DFT results

1. Cu2GeTe2Se (#44): r2SCAN+rVV10 interband contribution to ε2 at 0.5 eV 20, interband contribution to ε2 at 0.75 eV 13, interband contribution to ε2 at 1 eV 12, interband contribution to ε2 at 1.25 eV 12, interband contribution to ε2 at 1.5 eV 8.8, interband contribution to ε2 at 2 eV 5.2
2. RuO4 (#15): r2SCAN+rVV10 CBM effective mass 2.60 mₑ
3. C11H18N4O5SZn (#2): r2SCAN+rVV10 N 2p orbital occupancy per atom 3.3, band center ε_2p − E_VBM of occupied N states -4.96 eV, H 1s orbital occupancy per atom 0.6, band center ε_1s − E_VBM of occupied H states -4.99 eV, Zn 3d orbital occupancy per atom 9.9, band center ε_3d − E_VBM of occupied Zn states -4.98 eV
4. BiScV2O8 (P-3m1): DFT-r2SCAN avg. Bader vol. (Bi) 17.6 Å^3, avg. Bader vol. (Sc) 8.6 Å^3, avg. Bader vol. (V) 7.6 Å^3, avg. Bader vol. (O) 16.4 Å^3
5. BiCoF6 (#2): r2SCAN+U average spin moment per Co atom including induced moments 4 μB
6. CeMgN2 (#62): r2SCAN shifted to the HSE06 gap zero-frequency electronic refractive index 3.18, high-frequency dielectric constant ε∞ 10.1, n at 589 nm 4.13, static electronic birefringence 0.217, birefringence (λ = 589 nm) 0.662, optical absorption edge at 1 μm⁻¹ (direct transitions only) 1.61 eV
7. SrIn2Bi2 (Cmcm): r2SCAN+rVV10 L* 84, a* coordinate in CIELAB color space 0.00, CIE 1976 b* coordinate -2, metric chroma C*ab 2
8. FeIr4CuGa2 (P4/mmm): DFT-r2SCAN interband contribution to ε2 at 0.5 eV 17, interband contribution to ε2 at 0.75 eV 14, interband contribution to ε2 at 1 eV 23, interband contribution to ε2 at 1.25 eV 24, interband contribution to ε2 at 1.5 eV 24, interband contribution to ε2 at 2 eV 21
9. LaY4Ag (#123): DFT-r2SCAN log-log slope of magnetic moment versus volume 0.41, bulk modulus −V(∂P/∂V) 43.0 GPa
10. NaPtCd2 (Fm-3m): DFT-r2SCAN interband contribution to ε2 at 0.5 eV 24, interband contribution to ε2 at 0.75 eV 30, interband contribution to ε2 at 1 eV 30, interband contribution to ε2 at 1.25 eV 29, interband contribution to ε2 at 1.5 eV 12, interband contribution to ε2 at 2 eV 5.7
11. SeS (#5): r2SCAN+rVV10 mean Bader charge on selenium atoms 0.15 e, mean Bader charge on sulfur atoms -0.15 e
12. YSc2PtGa3Ge2 (#38): DFT-r2SCAN 400–700 nm absorption cross section per volume of a sphere in water in the small-particle limit 11 μm²/μm³, 700–1350 nm absorption cross section per volume of a sphere in water in the small-particle limit 4.2 μm²/μm³